Computed values

DFT (r2SCAN) run on InP (F-43m) with Bi on 3.12% of the P sites (6.1×10²⁰ cm⁻³), periodic array of neutral dopants, at the undoped r2SCAN+rVV10 lattice, no spin-orbit coupling (remark: not checked against measurements) finished: dopant scattering strength for electrons 0.90 eV from the band edge at scattering vector 0.93 Å⁻¹, as rms matrix element times cell volume = 60 eV Å³
r²SCAN on r²SCAN+rVV10 geometries run on MoSe2 (2H polytype, P63/mmc) containing 5.0×10²⁰ Br atoms per cm³ on 1.56% of its Se lattice sites, bulk layered host at its undoped r2SCAN+rVV10 lattice constants, regularly spaced neutral dopants, without spin-orbit effects (remark: not checked against measurements) finished: dopant scattering strength for electrons 0.02 eV from the band edge at scattering vector 1.10 Å⁻¹, as rms matrix element times cell volume = 46 eV Å³
LAK on r²SCAN geometries run on phosphorus-doped germanium (Fd-3m) with a substitutional dopant concentration of 3.4×10²⁰ cm⁻³ (0.781 at.%), periodic charge-neutral doping, pristine r2SCAN lattice constants, SOC not included, using the L-valley conduction band edge (remark: not checked against measurements) finished: dopant scattering strength for electrons 0.02 eV from the band edge at scattering vector 0.96 Å⁻¹, as rms matrix element times cell volume = 160 eV Å³
HSE06 on r²SCAN geometries run on rhombohedral InGaZnO4 (R3m) with Ge substituting for 25% of the In (3.1×10²¹ dopants per cm³), crystalline, separate Ga and Zn layers, periodic dopants (q = 0), undoped r2SCAN cell, w/o SOC (remark: not checked against measurements) finished: dopant scattering strength for electrons 2.69 eV from the band edge at scattering vector 1.12 Å⁻¹, as rms matrix element times cell volume = 18 eV Å³
LAK on r²SCAN geometries run on SnO2 (P42/mnm) doped on the O site at an atomic ratio Cl/(Cl + O) = 1.04% (5.7×10²⁰ cm⁻³), ordered neutral dopants, lattice constants fixed at pristine r2SCAN values, dopant site symmetry mm2, SOC neglected (remark: not checked against measurements; another form is close in energy, and other methods may prefer it) finished: dopant scattering strength for electrons 1.07 eV from the band edge at scattering vector 0.57 Å⁻¹, as rms matrix element times cell volume = 59 eV Å³
LAK on r²SCAN geometries run on SnO2 (tetragonal, P42/mnm) with 3.12% F occupancy of the O site (1.7×10²¹ cm⁻³), periodically doped with neutral impurities, r2SCAN cell parameters from before doping, excluding SOC (remark: not checked against measurements) finished: dopant scattering strength for electrons 1.90 eV from the band edge at scattering vector 0.82 Å⁻¹, as rms matrix element times cell volume = 38 eV Å³
TASK on r²SCAN geometries run on 3C-SiC (F-43m) with Sb on 3.7% of the Si sites (1.8×10²¹ cm⁻³), periodic array of neutral dopants, at the undoped r2SCAN lattice, no spin-orbit coupling (remark: not checked against measurements) finished: dopant scattering strength for electrons 0.89 eV from the band edge at scattering vector 0.96 Å⁻¹, as rms matrix element times cell volume = 4 eV Å³
LAK on r²SCAN geometries run on Si3Ge (P-4m2) with P on 2.08% of the Si sites (7.5×10²⁰ cm⁻³), ordered alloy, periodic array of neutral dopants, site beside 4 Si, at the undoped r2SCAN lattice, site symmetry -42m, no spin-orbit coupling (remark: not checked against measurements; another form is close in energy, and other methods may prefer it) finished: dopant scattering strength for electrons 0.21 eV from the band edge at scattering vector 0.57 Å⁻¹, as rms matrix element times cell volume = 18 eV Å³
LAK on r²SCAN geometries run on 4H-SiC (P63mc) doped with tin to 1.3×10²¹ cm⁻³ (2.78% of the carbon sites), r2SCAN cell dimensions of the dopant-free crystal, periodic neutral dopants, h site 4-fold coordinated by Si, local point group 3m, spin-orbit effects excluded (remark: not checked against measurements; another form is close in energy, and other methods may prefer it) finished: dopant scattering strength for electrons 0.40 eV from the band edge at scattering vector 0.79 Å⁻¹, as rms matrix element times cell volume = 86 eV Å³
HSE06 on r²SCAN geometries run on Nb-doped β-Ga2O3 (C2/m, 8.33% of Ga sites substituted, 3.2×10²¹ cm⁻³), periodic supercell, dopant charge state q = 0, site next to 6 O, undoped r2SCAN cell parameters, site point group m, SOC not included (remark: not checked against measurements) finished: dopant scattering strength for electrons 1.74 eV from the band edge at scattering vector 0.87 Å⁻¹, as rms matrix element times cell volume = 24 eV Å³
HSE06 on r²SCAN geometries run on SnO2 (tetragonal, P42/mnm) with 2.08% H occupancy of the O site (1.1×10²¹ cm⁻³), periodically doped with neutral impurities, r2SCAN cell parameters from before doping, excluding SOC (remark: not checked against measurements) finished: dopant scattering strength for electrons 1.50 eV from the band edge at scattering vector 0.65 Å⁻¹, as rms matrix element times cell volume = 210 eV Å³
DFT (r2SCAN) run on SnO2 (tetragonal, P42/mnm) with 6.25% Zr occupancy of the Sn site (1.7×10²¹ cm⁻³), periodically doped with neutral impurities, r2SCAN cell parameters from before doping, excluding SOC (remark: not checked against measurements) finished: dopant scattering strength for electrons 1.90 eV from the band edge at scattering vector 0.82 Å⁻¹, as rms matrix element times cell volume = 47 eV Å³
DFT (r2SCAN) run on Ge (Fd-3m) with As on 1.56% of the Ge sites (6.8×10²⁰ cm⁻³), periodic array of neutral dopants, at the undoped r2SCAN lattice, no spin-orbit coupling, conduction band edge taken at L (remark: not checked against measurements) finished: dopant scattering strength for electrons 0.02 eV from the band edge at scattering vector 0.96 Å⁻¹, as rms matrix element times cell volume = 98 eV Å³
LAK on r²SCAN geometries run on InAs (F-43m) with S on 3.7% of the As sites (6.6×10²⁰ cm⁻³), periodic array of neutral dopants, at the undoped r2SCAN+rVV10 lattice, no spin-orbit coupling (remark: not checked against measurements) finished: dopant scattering strength for electrons 1.21 eV from the band edge at scattering vector 0.60 Å⁻¹, as rms matrix element times cell volume = 150 eV Å³
HSE06 on r²SCAN geometries run on As-site-doped GaAs (F-43m) with 6.9×10²⁰ Se atoms per cm³ (3.12% of that sublattice), periodically doped with neutral impurities, r2SCAN cell parameters from before doping, excluding SOC (remark: not checked against measurements) finished: dopant scattering strength for electrons 0.42 eV from the band edge at scattering vector 0.96 Å⁻¹, as rms matrix element times cell volume = 71 eV Å³
LAK on r²SCAN geometries run on β-Ga2O3 (C2/m) with Al on 4.17% of the Ga sites (1.6×10²¹ cm⁻³), periodic array of neutral dopants, site beside 6 O, at the undoped r2SCAN lattice, site symmetry m, no spin-orbit coupling (remark: not checked against measurements; another form is close in energy, and other methods may prefer it) finished: dopant scattering strength for electrons 1.21 eV from the band edge at scattering vector 0.67 Å⁻¹, as rms matrix element times cell volume = 21 eV Å³